DFT results

*CHCHNH2 → *CHCHNH + *H on the Co/Si-terminated CoSi2(110) facet was studied in rev-vdW-DF2, where its d(N–H) at the transition state for the bond being cleaved equals 1.38 angstrom, its rigid-slab imaginary frequency at the first-order saddle point, given as a positive number equals 1197 cm^-1, its q_ads(TS), net Bader charge equals -0.83 e and its ZPE(TS) − ZPE(reactant state) equals -0.19 eV.
An O vacancy (charge +2; 2.0 Å into the amorphous HfO2 from the interface; nearest its centre are O at 2.2 Å, O at 2.2 Å and Hf at 2.3 Å) in a stack of amorphous HfO2 on amorphous InGa3Zn2O8 was studied in PBEsol on HSE06 geometries (remark: atoms' shifts narrowly missed their lab check; one small model of the interface), where its defect-induced ΔEB(O 1s) (initial state, one atom 2.5 Å from the defect center, highest of 3 distinct values there) equals 0.68 eV, its initial-state Hf 4f XPS shift produced by the defect at a single atomic site 2.6 Å from its center equals 0.71 eV, its initial-state O 1s XPS shift produced by the defect at a single atomic site 2.7 Å from its center equals 0.08 eV, its initial-state Ga 2p XPS shift produced by the defect at a single atomic site 3.1 Å from its center equals 0.22 eV, its initial-state O 1s XPS shift produced by the defect at a single atomic site 3.1 Å from its center equals 0.14 eV and its initial-state O 1s XPS shift produced by the defect at a single atomic site 3.4 Å from its center equals 0.20 eV.